First-principles data

We ran r2SCAN+rVV10 with HSE06 band edges on RuAl(110) on HfO2(100) (polar orthorhombic hafnia structure) and found that its n-type barrier height is 2.14 eV.

When a Lu contact on Cd2SeTe(110) is calculated with r2SCAN with HSE06 band edges (remark: this method failed a lab check: a barrier's change between two contacts on one III–V crystal; this method failed a lab check: a barrier's change between two nitrides or other such compounds on Si or Ge), the n-type barrier height is -0.344 eV and the p-type barrier height is 1.44 eV.

When hexagonal Zr(10-11) on a cubic ScNiSb(100) substrate is calculated with r2SCAN+rVV10 with HSE06 band edges (remark: this method failed a lab check: a barrier's change between two metals on one substrate), the n-type barrier height is 0.187 eV and the p-type barrier height is 0.173 eV.

When cubic TiIr3(100) on a tetragonal Cu2ZnGeSe4(001) substrate is calculated with r2SCAN+rVV10 with HSE06 band edges (remark: this method failed a lab check: a barrier's change between two metals on one substrate), the n-type barrier height is 0.313 eV and the p-type barrier height is 0.482 eV.

We ran r2SCAN+rVV10 with HSE06 band edges on cubic TiN(100) on an orthorhombic CuSbS2(001) substrate (remark: this method failed a lab check: a barrier's change between two metals on one substrate) and found that its n-type barrier height is 0.383 eV and its p-type barrier height is 1.26 eV.

When orthorhombic IrSi(011) on a tetragonal ZnF2(101) substrate is calculated with r2SCAN+rVV10 with HSE06 band edges (remark: this method failed a lab check: a barrier's change between two metals on one substrate), the n-type barrier height is 0.715 eV and the p-type barrier height is 5.44 eV.

When Li2O(110) covered by Cr(110) is calculated with r2SCAN+rVV10 with HSE06 band edges, the n-type barrier height is 2.94 eV.

We ran r2SCAN+rVV10 with HSE06 band edges on Fm-3m NbN(100) on Fm-3m HfO2(111) (remark: this method failed a lab check: a barrier's change between two metals on one substrate) and found that its n-type barrier height is 0.768 eV and its p-type barrier height is 4.66 eV.

When a TiN contact on In2AsP(001) is calculated with r2SCAN with HSE06 band edges (remark: this method failed a lab check: a barrier's change between two contacts on one III–V crystal; this method failed a lab check: a barrier's change between two nitrides or other such compounds on Si or Ge), the n-type barrier height is -0.0900 eV and the p-type barrier height is 0.841 eV.

When La2O3(0001) covered by CuPd(110) is calculated with r2SCAN+rVV10 with HSE06 band edges, the n-type barrier height is 2.72 eV.

We ran r2SCAN+rVV10 with HSE06 band edges on hexagonal NbSe2(0001) on an orthorhombic AlGaN2(010) [wurtzite (10-10)] substrate (remark: this method failed a lab check: a barrier's change between two metals on one substrate) and found that its n-type barrier height is 2.58 eV and its p-type barrier height is 1.81 eV.

When tetragonal Ir3Si(001) on a tetragonal CaHCl(001) substrate is calculated with r2SCAN+rVV10 with HSE06 band edges (remark: this method failed a lab check: a barrier's change between two metals on one substrate), the n-type barrier height is 2.20 eV and the p-type barrier height is 2.73 eV.

We ran r2SCAN+rVV10 with HSE06 band edges on Fm-3m Rh(111) on P42/mnm MgTa2O6(101) (remark: this method failed a lab check: a barrier's change between two metals on one substrate) and found that its n-type barrier height is 1.06 eV and its p-type barrier height is 3.38 eV.

When tetragonal MoSi2(001) on a trigonal GeO2(01-11) substrate, fit 2 is calculated with r2SCAN+rVV10 with HSE06 band edges (remark: this method failed a lab check: a barrier's change between two metals on one substrate), the n-type barrier height is 1.48 eV and the p-type barrier height is 3.96 eV.

We ran r2SCAN+rVV10 with HSE06 band edges on P21/c MoO2(10-1) on Fm-3m Li2S(110) (remark: this method failed a lab check: a barrier's change between two metals on one substrate) and found that its n-type barrier height is 2.64 eV and its p-type barrier height is 1.68 eV.

We ran r2SCAN+rVV10 with HSE06 band edges on cubic Ca(100) on a trigonal La2O2S(01-11) substrate (remark: this method failed a lab check: a barrier's change between two metals on one substrate) and found that its n-type barrier height is 0.546 eV and its p-type barrier height is 3.54 eV.

When cubic Au(111) on an orthorhombic TlAgTe(001) substrate is calculated with r2SCAN+rVV10 with HSE06 band edges (remark: this method failed a lab check: a barrier's change between two metals on one substrate), the n-type barrier height is 0.374 eV and the p-type barrier height is 0.505 eV.

When Y2O3(110) covered by RuAl(110) is calculated with r2SCAN+rVV10 with HSE06 band edges, the n-type barrier height is 2.40 eV.

We ran r2SCAN+rVV10 with HSE06 band edges on orthorhombic ZrPtGe(001) on a monoclinic Y2SiO5(10-1) substrate (remark: this method failed a lab check: a barrier's change between two metals on one substrate) and found that its n-type barrier height is 2.29 eV and its p-type barrier height is 4.27 eV.

When a NiSi2 contact on CdSe(000-1) is calculated with r2SCAN with HSE06 band edges (remark: this method failed a lab check: a barrier's change between two contacts on one III–V crystal; this method failed a lab check: a barrier's change between two nitrides or other such compounds on Si or Ge), the n-type barrier height is 0.603 eV and the p-type barrier height is 0.812 eV.

We ran r2SCAN+rVV10 with HSE06 band edges on hexagonal Ti3AlC2(0001) on a monoclinic Y2MoO6(010) substrate (remark: this method failed a lab check: a barrier's change between two metals on one substrate) and found that its n-type barrier height is 0.334 eV and its p-type barrier height is 3.00 eV.

We ran r2SCAN+rVV10 with HSE06 band edges on Sr2TiO4(001) covered by Na(110) and found that its n-type barrier height is 0.246 eV.

We ran r2SCAN with HSE06 band edges on a ZrSi2 contact on Ge(001) (remark: this method failed a lab check: a barrier's change between two contacts on one III–V crystal; this method failed a lab check: a barrier's change between two nitrides or other such compounds on Si or Ge) and found that its n-type barrier height is 0.456 eV and its p-type barrier height is 0.197 eV.

We ran r2SCAN+rVV10 with HSE06 band edges on cubic HoRh(111) on a rhombohedral Ba3V2O8(0001) substrate (remark: this method failed a lab check: a barrier's change between two metals on one substrate; 4f levels left out) and found that its n-type barrier height is 0.496 eV and its p-type barrier height is 4.85 eV.